{"compound": "PdNi3Au3In3 intermetallic", "space_group": "P3m1, trigonal", "system": "-2.4% biaxial strain in the (0001) plane, other dimensions held", "method": "PBEsol", "density of states within about 0.2 eV of the Fermi level [states/eV per atom]": 0.482, "energy relative to the unstrained cell [meV/atom]": 20.35, "mean in-plane stress, positive in tension [GPa]": -8.480}
{"compound": "Ba2CaB6O12", "space_group": "R-3, rhombohedral", "method": "mBJ", "onset of strong absorption (10 per μm) [eV]": 8.521, "reflectance at 589 nm [%]": 4.895, "refractive index at 589 nm": 1.568, "extinction coefficient at 589 nm": 0.000, "refractive index at 193 nm": 1.716, "extinction coefficient at 193 nm": 0.000}
{"compound": "cadmium beryllium sulfide (Cd2Be5S7)", "space_group": "R3m, rhombohedral", "method": "PET-OMat-S (machine-learned potential)", "remark": "without LO-TO splitting", "highest zone-center phonon frequency [cm-1]": 632}
{"compound": "MgScHf intermetallic", "space_group": "I4mm, tetragonal", "method": "r2SCAN", "density of states within about 0.2 eV of the Fermi level [states/eV per atom]": 0.677, "mean Fermi velocity [10⁵ m/s]": 3.151, "shear modulus (Hill average) [GPa]": 44.11, "Young's modulus (Hill average) [GPa]": 108.1, "elastic constant C11 [GPa]": 140.3, "elastic constant C12 [GPa]": 12.64}
{"compound": "CoCu intermetallic", "space_group": "Amm2, orthorhombic", "method": "r2SCAN", "density of states within about 0.2 eV of the Fermi level [states/eV per atom]": 0.606, "spin polarisation near the Fermi level [%]": -51.15, "largest spin moment on one atom [μB]": 1.850}
{"compound": "MgZn3STe3", "space_group": "R3m, rhombohedral", "method": "PBEsol", "lowest optical phonon at the zone centre (negative if imaginary) [cm⁻¹]": 28.77}
{"compound": "Ga2AlB2P5", "space_group": "R3m, rhombohedral", "method": "HSE06", "calculated smallest direct gap [eV]": 1.653}
{"compound": "Mn2Pt3Al intermetallic", "space_group": "P4mm, tetragonal", "system": "on the lattice of Mn2Au3Al", "method": "mBEEF", "calculated band gap [eV]": 0.00}
{"compound": "nickel vanadium oxide (NiVO4)", "space_group": "C2/m, monoclinic", "method": "MACE-MPA-0 (machine-learned potential)", "volume [Å³/atom]": 11.7}
{"compound": "GdOH", "space_group": "R-3m, rhombohedral", "method": "GAM", "formation energy [eV/atom]": -1.87}
{"compound": "NbMnNi2 intermetallic", "space_group": "I4/mmm, tetragonal", "system": "on the lattice of MoMnNi2", "method": "r2SCAN", "mean distance to the nearest neighbour [Å]": 2.559, "mean distance from the Nb site to its 12 nearest neighbours [Å]": 2.583}
{"compound": "HgCN2 (mercury(II) cyanamide)", "space_group": "P2_1/c, monoclinic", "method": "rev-vdW-DF2", "hole mass (harmonic mean over directions) [m_e]": 1.048}
{"compound": "TiCu5Au4 intermetallic", "space_group": "C2/m, monoclinic", "method": "vdW-DF3-opt2", "remark": "doubtful: it includes the strain energy of another functional's geometry", "formation energy [eV/atom]": -0.12}
{"compound": "uranium rhodium germanide (URh2Ge2)", "space_group": "I4/mmm, tetragonal", "method": "HISS", "density of states within about 0.4 eV of the Fermi level [states/eV per atom]": 0.310, "largest spin moment on one atom [μB]": 2.071}
{"compound": "UH2O4", "space_group": "Cmce", "system": "+3% biaxial strain in the (100) plane, other dimensions held", "method": "HSE06", "calculated band gap [eV]": 4.00}
{"compound": "Ta2RuSi2", "space_group": "P4/mbm", "method": "PET-OMat-S (machine-learned potential)", "shear modulus (Hill average) [GPa]": 125.0, "Young's modulus (Hill average) [GPa]": 315.3, "elastic constant C11 [GPa]": 387.4, "elastic constant C12 [GPa]": 139.4, "elastic constant C13 [GPa]": 136.6, "elastic constant C33 [GPa]": 375.8}
{"compound": "ScGaB2O6", "space_group": "R-3", "method": "HSE06", "remark": "doubtful: it includes the strain energy of another functional's geometry", "formation energy [eV/atom]": -2.74}
{"compound": "BiSe2 (bismuth diselenide)", "space_group": "P-1, triclinic", "system": "at 2 GPa", "method": "GAM", "mean electron effective mass [m_e]": 0.12}
{"compound": "W2RuCo3 intermetallic", "space_group": "R-3m, rhombohedral", "method": "PBEsol+DMFT", "calculated band gap [eV]": 0.00}
{"compound": "C2Cl4N3As", "space_group": "Cmcm, orthorhombic", "method": "r2SCAN+D3(BJ)", "remark": "doubtful", "hole mass (harmonic mean over directions) [m_e]": 1.924}
{"compound": "CrCo7", "space_group": "P4/mmm", "system": "+3% biaxial strain in the (001) plane", "method": "PBEsol", "remark": "doubtful", "volume [Å³/atom]": 10.6}
{"compound": "wolframite-type magnesium tungstate", "system": "+1% biaxial strain in the (001) plane, other dimensions held", "method": "PBEsol", "mean electron effective mass [m_e]": 2.18}
{"compound": "ζ-niobium pentoxide", "method": "r2SCAN", "mean distance from the Nb site to its 6 nearest neighbours [Å]": 2.012}
{"compound": "BaSrZrS4", "space_group": "P21/m", "method": "HSE06", "mean distance from the Zr site to its 4 nearest neighbours [Å]": 2.385}
{"compound": "potassium thallium bromide (KTlBr2)", "space_group": "R-3m, rhombohedral", "method": "SOGGA11-X", "lowest optical phonon at the zone centre (negative if imaginary) [cm⁻¹]": 41.49}
{"compound": "CrMnAl intermetallic", "space_group": "I4mm, tetragonal", "method": "r2SCAN", "volume [Å³/atom]": 11.7}
{"compound": "Mn6ZnSn intermetallic", "space_group": "P-6m2, hexagonal", "system": "on the lattice of Mn6ZnGe", "method": "r2SCAN", "net magnetic moment [μB/atom]": 1.33}
{"compound": "HfPdNiAl", "space_group": "F-43m", "method": "PBEsol", "calculated band gap [eV]": 0.00}
{"compound": "CaZn intermetallic", "space_group": "Pm-3m, cubic", "experiment": "CaZn (CrB type, Cmcm): density 3.23 g/cm³ (X-ray density, X-ray diffraction)", "method": "r2SCAN", "density [g/cm³]": 3.589, "mean distance to the nearest neighbour [Å]": 3.165, "lattice constant a [Å]": 3.654, "shortest distance from Zn to another atom [Å]": 3.165}
{"compound": "barium strontium oxide (BaSr2O3)", "space_group": "C2/m, monoclinic", "method": "PBEsol", "remark": "doubtful", "mean electron effective mass [m_e]": 0.51}
{"compound": "magnesium indium nitride (Mg2InN)", "space_group": "R-3m, rhombohedral", "method": "BEEF-vdW", "density of states within about 0.2 eV of the Fermi level [states/eV per atom]": 0.235, "mean Fermi velocity [10⁵ m/s]": 6.504}
{"compound": "Nb3WFe2 intermetallic", "space_group": "P4/mmm, tetragonal", "system": "spins ferromagnetic", "method": "r2SCAN", "density of states within about 0.4 eV of the Fermi level [states/eV per atom]": 0.787, "spin polarisation near the Fermi level [%]": 22.18, "largest spin moment on one atom [μB]": 2.140}